Relaxed structures from a DFT study of Y on Hf's site next to Y on Zr's site in HfZrO4 (Pc)

They can include metastable forms and reference structures, such as a clean host or a free molecule. Learned potentials proposed many of the starting structures, and made any amorphous part.

A periodic cell (Hf23O96Y2Zr23), relaxed in HSE06:
144
Lattice="-5.2703 -10.0914 5.0721 -5.2277 5.0457 -10.1443 5.2845 -5.0457 -10.1443" pbc="T T T"
Zr -0.168 -1.187 -17.789
O -1.355 -4.996 -16.463
O -1.352 0.249 -16.484
O -0.794 -2.138 -16.084
Hf -2.429 -6.213 -15.282
Y 0.167 -3.859 -15.177
Hf -2.411 -1.154 -15.22
O -1.17 0.18 -13.953
O -3.798 -5.269 -13.935
O -3.795 -0.191 -13.931
O -1.279 -4.982 -13.846
O -1.553 -7.479 -13.472
O -4.362 -7.87 -13.441
O -4.546 -2.915 -13.358
O -1.852 -2.209 -13.435
O 0.768 -2.865 -13.226
Zr -5.362 -6.217 -12.67
Zr -2.771 -3.862 -12.683
Zr -0.123 -1.166 -12.651
Zr -2.763 1.17 -12.682
Zr -2.819 -9.061 -12.649
Zr 2.52 -3.82 -12.642
Zr -0.093 -6.001 -12.483
O -4.002 -10.287 -11.414
O -1.359 -9.899 -11.414
O -3.988 -5.233 -11.391
O 3.886 -4.87 -11.41
O -4.01 -0.195 -11.398
O -1.388 0.192 -11.406
O 1.259 -5.105 -11.307
O -1.38 -4.794 -11.335
O -3.313 -7.909 -10.896
O -5.923 -7.22 -10.854
O -3.314 -2.843 -10.865
O -5.954 -2.213 -10.876
O -3.334 2.168 -10.881
O -0.727 -7.185 -10.843
O 1.976 -2.829 -10.774
O -0.675 -2.133 -10.813
Hf 0.196 -8.905 -10.151
Hf 2.824 -6.187 -10.16
Hf -2.412 -11.276 -10.135
Hf -5.06 -8.922 -10.145
Hf -2.444 -6.228 -10.102
Hf -5.047 -3.87 -10.138
Hf -2.431 -1.163 -10.128
Hf -5.046 1.165 -10.124
Hf 0.206 -3.777 -10.043
O -3.818 -10.29 -8.883
O -1.203 -9.871 -8.88
O -3.813 -5.223 -8.864
O -6.435 -4.879 -8.89
O 4.08 -4.771 -8.89
O -3.786 -0.17 -8.881
O -6.384 0.107 -8.915
O -1.167 0.189 -8.869
O 1.46 -5.188 -8.846
O -1.181 -4.849 -8.835
O 3.405 -7.135 -8.489
O -4.533 -7.934 -8.353
O 0.681 -7.836 -8.438
O -7.182 -2.21 -8.37
O -1.888 -12.255 -8.347
O -7.174 -7.236 -8.348
O -1.944 -7.201 -8.307
O -4.532 -2.887 -8.334
O 0.733 -2.831 -8.273
O -1.909 -2.177 -8.319
O -4.535 2.17 -8.348
Zr -0.123 -11.251 -7.624
Zr -2.763 -8.915 -7.602
Y 2.524 -8.874 -7.584
Zr -5.403 -6.265 -7.64
Zr -0.141 -6.222 -7.595
Zr -8.033 -3.871 -7.622
Zr -2.771 -3.855 -7.579
Zr 2.506 -3.843 -7.597
Zr -5.381 -1.19 -7.594
Zr -0.15 -1.144 -7.581
Zr -2.772 1.181 -7.581
O -6.671 -4.921 -6.37
O -3.946 -0.267 -6.352
O -4.009 -10.263 -6.327
O 1.212 -10.322 -6.294
O -1.381 -9.901 -6.338
O -9.298 -5.257 -6.345
O -4.03 -5.29 -6.348
O 1.237 -5.223 -6.323
O -1.412 -4.846 -6.296
O -1.363 0.21 -6.321
O -6.038 -2.291 -5.905
O -0.702 -12.282 -5.798
O -3.332 -7.901 -5.786
O -5.971 -7.258 -5.818
O -0.737 -7.228 -5.783
O -8.582 -2.888 -5.808
O 1.92 -2.853 -5.77
O -0.736 -2.187 -5.789
O -3.279 2.227 -5.825
O 1.856 -7.872 -5.663
O -3.406 -2.884 -5.744
Hf -5.166 -3.957 -5.204
Hf 0.199 -13.952 -5.097
Hf -5.062 -8.914 -5.069
Hf 0.185 -8.916 -5.068
Hf -7.708 -6.271 -5.079
Hf -2.45 -6.213 -5.056
Hf 0.183 -3.865 -5.071
Hf -2.472 -1.172 -5.079
Hf -2.414 -11.24 -5.049
O -3.813 -10.25 -3.792
O -1.19 -9.889 -3.79
O -9.112 -5.27 -3.823
O -6.481 -4.953 -3.85
O -3.836 -5.011 -3.803
O -1.157 -4.892 -3.787
O -1.211 0.162 -3.806
O -3.808 -0.256 -3.686
O -5.423 -2.74 -3.393
O -4.522 -7.86 -3.298
O -7.166 -7.243 -3.268
O 0.683 -2.875 -3.268
O -2.01 -2.226 -3.298
O -1.875 -12.241 -3.233
O -1.95 -7.186 -3.244
Zr -2.767 -8.902 -2.52
Zr -0.125 -6.261 -2.518
Zr -5.4 -6.227 -2.528
Zr -2.639 -3.93 -2.464
Zr -0.174 -1.192 -2.545
O -4.026 -10.272 -1.258
O -1.392 -9.909 -1.267
O -4.001 -5.202 -1.288
O -1.384 -4.893 -1.242
O -3.463 -2.739 -0.923
O -0.776 -2.248 -0.805
O -3.354 -7.916 -0.723
O -5.935 -7.206 -0.717
Hf -2.451 -11.264 -0.006
Hf -5.09 -8.921 0.012
Hf -2.466 -6.25 0.032
O -3.915 -5.275 1.212
O -3.841 -10.282 1.255
O -4.582 -7.941 1.828

A periodic cell (Hf23O96Y2Zr23, charge -2), relaxed in HSE06:
144
Lattice="-5.2703 -10.0914 5.0721 -5.2277 5.0457 -10.1443 5.2845 -5.0457 -10.1443" pbc="T T T"
Zr -0.125 -1.174 -17.767
O -1.434 -4.934 -16.519
O -1.368 0.269 -16.502
O -0.727 -2.08 -16.051
Hf -2.426 -6.231 -15.187
Y 0.177 -3.846 -15.188
Hf -2.393 -1.142 -15.247
O -3.888 -5.308 -13.99
O -3.794 -0.156 -13.961
O -1.173 0.261 -13.966
O -1.18 -5.012 -13.924
O -4.572 -2.822 -13.465
O -1.793 -2.099 -13.528
O -4.549 -7.947 -13.379
O -1.9 -7.287 -13.401
O 0.789 -2.848 -13.244
Zr -2.757 -8.929 -12.668
Zr -5.368 -6.211 -12.678
Zr -0.116 -6.245 -12.657
Y -2.715 -3.851 -12.655
Zr 2.507 -3.865 -12.657
Zr -0.138 -1.161 -12.687
Zr -2.748 1.184 -12.688
O -4.013 -10.269 -11.411
O -1.374 -9.923 -11.408
O -4.027 -5.266 -11.351
O 1.276 -5.247 -11.385
O 3.9 -4.861 -11.405
O -3.999 -0.187 -11.42
O -1.372 0.191 -11.407
O -1.299 -4.924 -11.327
O -3.307 -7.911 -10.851
O -0.697 -7.279 -10.85
O -5.95 -2.19 -10.874
O -0.716 -2.203 -10.874
O -3.314 2.182 -10.867
O -5.941 -7.211 -10.833
O 1.966 -2.889 -10.782
O -3.354 -2.832 -10.717
Hf -5.054 -8.902 -10.159
Hf 2.829 -6.22 -10.153
Hf -2.419 -11.27 -10.146
Hf 0.209 -8.932 -10.143
Hf -2.423 -6.222 -10.127
Hf -5.047 -3.868 -10.119
Hf 0.199 -3.886 -10.144
Hf -2.426 -1.168 -10.121
Hf -5.053 1.17 -10.148
O -3.812 -10.275 -8.881
O -1.177 -9.902 -8.872
O 1.439 -5.235 -8.874
O -6.435 -4.867 -8.869
O 4.058 -4.858 -8.896
O -3.822 -0.175 -8.895
O -6.433 0.178 -8.887
O -1.177 0.179 -8.874
O -3.803 -5.231 -8.848
O -1.183 -4.855 -8.839
O 3.336 -7.229 -8.373
O -7.164 -2.192 -8.356
O -4.536 2.178 -8.351
O -1.891 -12.271 -8.342
O -4.531 -7.915 -8.325
O 0.711 -7.92 -8.341
O -7.174 -7.198 -8.315
O -1.914 -7.221 -8.319
O -4.562 -2.897 -8.262
O 0.697 -2.868 -8.32
O -1.92 -2.154 -8.294
Zr -0.137 -11.274 -7.603
Zr -2.768 -8.915 -7.602
Zr 2.486 -8.913 -7.605
Zr -5.39 -6.229 -7.603
Zr -0.141 -6.232 -7.596
Zr -8.015 -3.864 -7.6
Zr -2.768 -3.856 -7.585
Zr 2.476 -3.847 -7.621
Zr -5.399 -1.18 -7.582
Zr -0.138 -1.176 -7.589
Zr -2.773 1.177 -7.597
O 1.212 -10.263 -6.352
O -3.947 -0.265 -6.37
O -4.012 -10.28 -6.319
O -1.402 -9.914 -6.333
O -9.271 -5.24 -6.335
O -4.021 -5.244 -6.319
O 1.226 -5.212 -6.343
O -6.647 -4.87 -6.329
O -1.393 -4.859 -6.318
O -1.364 0.208 -6.326
O -3.263 2.233 -5.859
O -0.703 -12.278 -5.785
O -3.333 -7.911 -5.784
O 1.918 -7.895 -5.805
O -5.952 -7.241 -5.793
O -0.721 -7.238 -5.805
O -8.593 -2.87 -5.792
O 1.918 -2.843 -5.793
O -5.962 -2.212 -5.789
O -0.7 -2.176 -5.781
O -3.308 -2.893 -5.739
Hf 0.191 -13.965 -5.069
Hf -2.443 -11.265 -5.059
Hf -5.068 -8.924 -5.067
Hf 0.187 -8.921 -5.069
Hf -7.69 -6.231 -5.07
Hf -2.443 -6.222 -5.069
Hf -5.068 -3.876 -5.062
Hf 0.187 -3.864 -5.069
Hf -2.447 -1.16 -5.068
O -3.832 -10.279 -3.798
O -1.226 -9.886 -3.803
O -9.07 -5.228 -3.821
O -3.822 -5.243 -3.8
O -6.442 -4.888 -3.807
O -1.194 -4.864 -3.808
O -1.178 0.177 -3.806
O -3.77 -0.222 -3.747
O -4.554 -7.929 -3.259
O -7.161 -7.235 -3.278
O -1.952 -7.204 -3.252
O 0.712 -2.862 -3.266
O -1.907 -2.188 -3.251
O -1.926 -12.243 -3.24
O -4.554 -2.9 -3.249
Zr -2.776 -8.909 -2.531
Zr -5.401 -6.237 -2.532
Zr -0.15 -6.228 -2.543
Zr -2.778 -3.866 -2.538
Zr -0.149 -1.18 -2.534
O -4.025 -10.274 -1.256
O -1.405 -9.898 -1.259
O -4.023 -5.239 -1.264
O -1.404 -4.853 -1.261
O -3.339 -7.908 -0.716
O -5.934 -7.214 -0.703
O -3.345 -2.865 -0.726
O -0.713 -2.186 -0.724
Hf -2.446 -11.262 0.002
Hf -5.076 -8.914 0.006
Hf -2.443 -6.223 -0.003
O -3.828 -10.266 1.267
O -3.831 -5.237 1.262
O -4.561 -7.921 1.823

A periodic cell (Hf23O96Y2Zr23), relaxed in DD-r2SCAN (20.5% exact exchange):
144
Lattice="-5.2573 -10.0683 5.0593 -5.2122 5.0342 -10.1186 5.2723 -5.0342 -10.1186" pbc="T T T"
Zr -0.163 -1.179 -17.743
O -1.345 -4.983 -16.419
O -1.338 0.256 -16.442
O -0.787 -2.127 -16.034
Hf -2.418 -6.199 -15.24
Hf -2.403 -1.146 -15.181
Y 0.168 -3.849 -15.136
O -3.789 -5.263 -13.9
O -3.79 -0.197 -13.897
O -1.173 0.188 -13.92
O -1.276 -4.972 -13.811
O -4.353 -7.857 -13.399
O -1.538 -7.461 -13.428
O -1.85 -2.194 -13.392
O -4.541 -2.918 -13.311
O 0.757 -2.87 -13.174
Zr -2.805 -9.041 -12.62
Zr -5.344 -6.201 -12.636
Zr -2.76 -3.853 -12.648
Zr 2.52 -3.81 -12.609
Zr -0.12 -1.16 -12.617
Zr -2.753 1.169 -12.65
Zr -0.083 -5.989 -12.451
O -3.981 -10.266 -11.383
O -1.345 -9.87 -11.385
O -3.967 -5.223 -11.36
O 3.887 -4.853 -11.38
O -3.991 -0.196 -11.368
O -1.375 0.197 -11.376
O 1.266 -5.093 -11.277
O -1.365 -4.777 -11.305
O -3.299 -7.892 -10.856
O -5.901 -7.197 -10.81
O -0.72 -7.163 -10.802
O -3.301 -2.839 -10.823
O -5.933 -2.201 -10.834
O -0.668 -2.121 -10.769
O -3.32 2.16 -10.84
O 1.976 -2.825 -10.73
Hf -2.404 -11.245 -10.109
Hf -5.044 -8.902 -10.118
Hf 0.197 -8.884 -10.123
Hf -2.437 -6.209 -10.075
Hf 2.818 -6.168 -10.133
Hf -5.033 -3.86 -10.111
Hf -2.425 -1.155 -10.1
Hf -5.033 1.162 -10.099
Hf 0.206 -3.77 -10.02
O -3.814 -10.273 -8.862
O -1.206 -9.839 -8.86
O -6.425 -4.858 -8.87
O 4.064 -4.75 -8.871
O -3.784 -0.175 -8.86
O -6.373 0.117 -8.896
O -3.811 -5.216 -8.843
O 1.447 -5.182 -8.826
O -1.186 -4.828 -8.815
O -1.172 0.199 -8.849
O 3.385 -7.104 -8.456
O 0.671 -7.828 -8.403
O -1.891 -12.212 -8.314
O -4.528 -7.926 -8.32
O -7.161 -7.206 -8.316
O -1.946 -7.171 -8.275
O -4.527 -2.89 -8.301
O -7.17 -2.191 -8.338
O -1.912 -2.158 -8.285
O -4.531 2.157 -8.316
O 0.721 -2.836 -8.24
Zr -0.12 -11.222 -7.603
Zr -2.753 -8.894 -7.581
Y 2.52 -8.851 -7.562
Zr -5.387 -6.247 -7.62
Zr -0.139 -6.204 -7.576
Zr -8.009 -3.863 -7.603
Zr -2.762 -3.846 -7.559
Zr 2.499 -3.834 -7.578
Zr -5.366 -1.184 -7.576
Zr -0.148 -1.139 -7.562
Zr -2.764 1.179 -7.561
O -6.646 -4.907 -6.355
O 1.216 -10.3 -6.275
O -3.989 -10.242 -6.309
O -1.369 -9.873 -6.32
O -4.011 -5.278 -6.329
O -9.264 -5.248 -6.328
O 1.242 -5.213 -6.305
O -1.399 -4.831 -6.28
O -3.929 -0.269 -6.335
O -1.351 0.215 -6.304
O -6.017 -2.281 -5.877
O -0.697 -12.249 -5.77
O -3.319 -7.885 -5.757
O -5.952 -7.237 -5.79
O -0.731 -7.207 -5.754
O -8.553 -2.885 -5.78
O -0.728 -2.177 -5.76
O -3.264 2.219 -5.795
O -3.391 -2.881 -5.713
O 1.92 -2.85 -5.742
O 1.858 -7.858 -5.632
Hf -5.151 -3.947 -5.188
Hf 0.2 -13.921 -5.084
Hf -5.049 -8.895 -5.055
Hf 0.185 -8.897 -5.053
Hf -7.688 -6.253 -5.067
Hf 0.183 -3.857 -5.058
Hf -2.464 -1.166 -5.065
Hf -2.408 -11.21 -5.035
Hf -2.443 -6.195 -5.042
O -3.811 -10.234 -3.784
O -1.193 -9.859 -3.783
O -9.094 -5.261 -3.816
O -3.834 -5.01 -3.792
O -6.471 -4.935 -3.844
O -1.162 -4.872 -3.781
O -1.214 0.172 -3.798
O -3.8 -0.26 -3.679
O -5.393 -2.749 -3.37
O -4.519 -7.854 -3.277
O -2.006 -2.208 -3.278
O -1.879 -12.2 -3.212
O -7.156 -7.213 -3.247
O -1.954 -7.156 -3.224
O 0.675 -2.878 -3.249
Zr -2.759 -8.882 -2.513
Zr -5.384 -6.209 -2.522
Zr -0.125 -6.243 -2.512
Zr -2.636 -3.918 -2.461
Zr -0.171 -1.187 -2.54
O -4.008 -10.25 -1.254
O -1.381 -9.88 -1.262
O -3.984 -5.192 -1.281
O -1.375 -4.874 -1.241
O -3.454 -2.73 -0.912
O -0.771 -2.237 -0.789
O -3.342 -7.9 -0.707
O -5.916 -7.183 -0.7
Hf -2.445 -11.234 -0.005
Hf -5.077 -8.9 0.013
Hf -2.46 -6.229 0.031
O -3.91 -5.266 1.208
O -3.839 -10.264 1.25
O -4.579 -7.931 1.836

A periodic cell (Hf23O96Y2Zr23, charge -2), relaxed in DD-r2SCAN (20.5% exact exchange):
144
Lattice="-5.2573 -10.0683 5.0593 -5.2122 5.0342 -10.1186 5.2723 -5.0342 -10.1186" pbc="T T T"
Zr -0.122 -1.166 -17.723
O -1.423 -4.919 -16.478
O -1.354 0.276 -16.462
O -0.718 -2.063 -15.997
Y 0.177 -3.836 -15.152
Hf -2.387 -1.134 -15.209
Hf -2.419 -6.212 -15.149
O -3.882 -5.3 -13.956
O -1.182 -4.994 -13.892
O -3.792 -0.162 -13.928
O -1.178 0.27 -13.935
O -1.798 -2.08 -13.484
O -1.902 -7.257 -13.355
O -4.569 -2.826 -13.418
O -4.544 -7.938 -13.334
O 0.776 -2.853 -13.194
Zr -0.136 -1.154 -12.655
Zr -2.739 1.182 -12.656
Zr -2.747 -8.909 -12.637
Zr -5.352 -6.195 -12.644
Zr -0.114 -6.227 -12.626
Zr 2.503 -3.857 -12.624
Y -2.706 -3.839 -12.624
O -3.992 -10.248 -11.382
O -1.36 -9.894 -11.379
O 1.282 -5.237 -11.356
O 3.899 -4.845 -11.376
O -3.979 -0.19 -11.39
O -1.359 0.196 -11.378
O -4.009 -5.256 -11.322
O -1.288 -4.908 -11.3
O -3.294 -7.895 -10.809
O -0.691 -7.256 -10.808
O -5.921 -7.188 -10.79
O -5.929 -2.179 -10.833
O -0.711 -2.191 -10.832
O -3.301 2.174 -10.825
O 1.966 -2.885 -10.739
O -3.339 -2.831 -10.674
Hf -2.413 -11.238 -10.12
Hf -5.04 -8.883 -10.134
Hf 0.209 -8.912 -10.118
Hf -2.416 -6.204 -10.102
Hf 2.822 -6.203 -10.127
Hf -5.035 -3.861 -10.094
Hf 0.199 -3.877 -10.119
Hf -2.421 -1.161 -10.096
Hf -5.04 1.166 -10.123
O -3.81 -10.258 -8.861
O -1.182 -9.87 -8.852
O 1.426 -5.23 -8.854
O 4.039 -4.837 -8.877
O -3.821 -0.182 -8.875
O -6.425 0.188 -8.869
O -1.182 0.188 -8.855
O -3.801 -5.225 -8.829
O -6.426 -4.847 -8.85
O -1.188 -4.834 -8.821
O -1.895 -12.229 -8.309
O -4.528 -7.908 -8.292
O 0.701 -7.912 -8.309
O -7.164 -7.169 -8.281
O -1.917 -7.191 -8.286
O 3.319 -7.198 -8.34
O 0.687 -2.871 -8.288
O -7.153 -2.174 -8.325
O -1.924 -2.135 -8.261
O -4.533 2.163 -8.316
O -4.559 -2.9 -8.23
Zr -0.136 -11.245 -7.584
Zr -2.759 -8.894 -7.583
Zr 2.48 -8.892 -7.587
Zr -5.375 -6.212 -7.584
Zr -0.14 -6.214 -7.579
Zr -7.993 -3.855 -7.581
Zr -2.76 -3.847 -7.567
Zr 2.471 -3.838 -7.604
Zr -5.384 -1.174 -7.565
Zr -0.137 -1.169 -7.57
Zr -2.765 1.174 -7.578
O -3.929 -0.269 -6.354
O -3.993 -10.259 -6.303
O 1.217 -10.243 -6.334
O -1.389 -9.886 -6.317
O -9.238 -5.23 -6.319
O -4.002 -5.234 -6.304
O 1.231 -5.201 -6.327
O -6.622 -4.854 -6.312
O -1.381 -4.842 -6.303
O -1.352 0.214 -6.31
O -0.698 -12.244 -5.757
O -3.321 -7.895 -5.755
O 1.917 -7.879 -5.777
O -5.933 -7.218 -5.765
O -0.716 -7.215 -5.777
O -8.567 -2.867 -5.764
O 1.916 -2.839 -5.765
O -5.944 -2.202 -5.762
O -0.694 -2.164 -5.753
O -3.247 2.224 -5.83
O -3.296 -2.89 -5.71
Hf 0.19 -13.934 -5.057
Hf -5.055 -8.904 -5.054
Hf 0.186 -8.901 -5.056
Hf -7.67 -6.213 -5.058
Hf -2.437 -6.204 -5.057
Hf -5.056 -3.868 -5.05
Hf 0.185 -3.856 -5.057
Hf -2.441 -1.155 -5.055
Hf -2.437 -11.235 -5.046
O -3.83 -10.261 -3.791
O -1.231 -9.855 -3.797
O -9.055 -5.222 -3.814
O -3.822 -5.237 -3.794
O -6.434 -4.867 -3.8
O -1.2 -4.844 -3.802
O -1.183 0.185 -3.799
O -3.766 -0.228 -3.74
O -7.151 -7.205 -3.258
O -1.93 -12.201 -3.219
O -4.551 -7.921 -3.239
O -1.956 -7.174 -3.232
O -4.551 -2.903 -3.23
O 0.701 -2.866 -3.246
O -1.91 -2.171 -3.23
Zr -2.768 -8.888 -2.524
Zr -5.387 -6.219 -2.526
Zr -0.15 -6.21 -2.537
Zr -2.771 -3.858 -2.533
Zr -0.148 -1.174 -2.528
O -4.007 -10.252 -1.252
O -1.395 -9.87 -1.255
O -4.005 -5.229 -1.261
O -1.392 -4.836 -1.259
O -3.328 -7.892 -0.7
O -5.915 -7.189 -0.686
O -3.334 -2.862 -0.711
O -0.708 -2.174 -0.707
Hf -2.442 -11.233 0.003
Hf -5.065 -8.893 0.006
Hf -2.438 -6.204 -0.004
O -3.827 -10.248 1.261
O -3.831 -5.232 1.256
O -4.559 -7.912 1.831

A periodic cell (Hf23O96Y2Zr23), relaxed in r2SCAN:
144
Lattice="-5.2808 -10.1022 5.078 -5.2348 5.0511 -10.1561 5.2962 -5.0511 -10.1561" pbc="T T T"
Zr -0.164 -1.184 -17.811
O -1.353 -4.997 -16.48
O -1.346 0.26 -16.5
O -0.787 -2.132 -16.088
Hf -2.425 -6.219 -15.299
Y 0.173 -3.863 -15.195
Hf -2.411 -1.148 -15.24
O -3.8 -5.285 -13.951
O -1.174 0.192 -13.972
O -1.278 -4.984 -13.864
O -3.803 -0.201 -13.948
O -1.555 -7.481 -13.476
O -4.374 -7.888 -13.447
O -4.564 -2.93 -13.363
O -1.862 -2.198 -13.441
O 0.757 -2.882 -13.221
Zr -2.818 -9.077 -12.671
Zr -5.367 -6.221 -12.685
Zr -2.771 -3.866 -12.699
Zr 2.533 -3.823 -12.658
Zr -0.12 -1.163 -12.667
Zr -2.763 1.172 -12.699
Zr -0.083 -6.007 -12.498
O -4.001 -10.302 -11.422
O -1.353 -9.902 -11.423
O -3.988 -5.24 -11.399
O 3.903 -4.868 -11.42
O -4.012 -0.198 -11.407
O -1.384 0.197 -11.416
O 1.272 -5.111 -11.315
O -1.375 -4.793 -11.345
O -3.313 -7.916 -10.894
O -3.315 -2.846 -10.862
O -5.959 -2.211 -10.873
O -3.333 2.168 -10.876
O -5.927 -7.223 -10.847
O -0.719 -7.188 -10.836
O 1.986 -2.831 -10.766
O -0.671 -2.131 -10.807
Hf -5.065 -8.932 -10.159
Hf 0.199 -8.915 -10.162
Hf 2.834 -6.189 -10.173
Hf -5.054 -3.873 -10.152
Hf -2.413 -11.283 -10.149
Hf -2.445 -6.231 -10.116
Hf 0.209 -3.781 -10.058
Hf -2.434 -1.16 -10.141
Hf -5.054 1.167 -10.139
O -3.827 -10.31 -8.895
O -1.206 -9.87 -8.892
O -3.822 -5.236 -8.876
O 1.459 -5.203 -8.858
O -6.448 -4.871 -8.903
O 4.088 -4.76 -8.903
O -3.795 -0.179 -8.893
O -6.399 0.121 -8.929
O -1.172 0.203 -8.882
O -1.185 -4.842 -8.847
O 3.393 -7.123 -8.483
O -4.552 -7.956 -8.351
O 0.67 -7.861 -8.431
O -7.206 -2.194 -8.371
O -1.903 -12.251 -8.346
O -7.197 -7.227 -8.346
O -1.958 -7.193 -8.306
O -4.551 -2.901 -8.334
O 0.721 -2.848 -8.27
O -1.925 -2.163 -8.316
O -4.558 2.158 -8.343
Zr -5.409 -6.267 -7.652
Zr -0.12 -11.259 -7.635
Zr -2.764 -8.925 -7.612
Y 2.529 -8.883 -7.594
Zr -0.138 -6.224 -7.607
Zr -8.043 -3.875 -7.634
Zr -2.773 -3.859 -7.589
Zr 2.512 -3.847 -7.609
Zr -5.388 -1.187 -7.608
Zr -0.147 -1.141 -7.593
Zr -2.774 1.182 -7.592
O -9.306 -5.266 -6.35
O -4.032 -5.298 -6.35
O -6.677 -4.922 -6.376
O -3.948 -0.273 -6.355
O -4.009 -10.278 -6.329
O 1.22 -10.334 -6.297
O -1.377 -9.905 -6.341
O 1.246 -5.231 -6.325
O -1.408 -4.847 -6.301
O -1.36 0.215 -6.324
O -6.042 -2.289 -5.899
O -0.699 -12.293 -5.788
O -3.333 -7.91 -5.775
O -5.977 -7.264 -5.81
O -0.733 -7.233 -5.773
O -8.591 -2.891 -5.8
O 1.928 -2.856 -5.76
O -0.733 -2.187 -5.779
O -3.277 2.229 -5.816
O 1.868 -7.882 -5.653
O -3.406 -2.889 -5.731
Hf -5.174 -3.96 -5.209
Hf 0.203 -13.969 -5.107
Hf -2.416 -11.247 -5.056
Hf -5.069 -8.925 -5.077
Hf 0.188 -8.926 -5.076
Hf -7.72 -6.274 -5.09
Hf -2.453 -6.216 -5.063
Hf 0.185 -3.869 -5.079
Hf -2.475 -1.172 -5.085
O -6.497 -4.95 -3.859
O -3.823 -10.272 -3.798
O -1.193 -9.888 -3.797
O -9.132 -5.287 -3.832
O -3.85 -5.029 -3.807
O -1.163 -4.885 -3.796
O -1.216 0.174 -3.812
O -3.813 -0.261 -3.694
O -5.406 -2.76 -3.382
O -4.544 -7.884 -3.29
O -7.193 -7.236 -3.26
O 0.674 -2.89 -3.261
O -2.019 -2.213 -3.288
O -1.89 -12.238 -3.223
O -1.969 -7.176 -3.236
Zr -0.171 -1.19 -2.551
Zr -2.77 -8.912 -2.525
Zr -0.125 -6.263 -2.525
Zr -5.407 -6.231 -2.535
Zr -2.649 -3.932 -2.472
O -4.029 -10.285 -1.256
O -1.39 -9.913 -1.264
O -4.006 -5.21 -1.284
O -1.383 -4.889 -1.243
O -3.463 -2.741 -0.905
O -0.77 -2.242 -0.784
O -3.357 -7.924 -0.707
O -5.942 -7.21 -0.701
Hf -2.455 -11.272 -0.008
Hf -5.099 -8.93 0.01
Hf -2.47 -6.25 0.027
O -3.923 -5.287 1.212
O -3.852 -10.301 1.255
O -4.604 -7.961 1.842
